Simulation summary

Compound & Space group & Case & Theory & Remark & top zone-centre optical mode [1/cm] \\
\hline
ordered MoSe$_{0.5}$Te$_{1.5}$ & P3m1 & under uniaxial strain of +2% in the [11$\bar{2}$0] direction, other dimensions fixed & PET-MAD-S 1.6+D3(BJ) (machine-learned potential) & without LO-TO splitting & 310 \\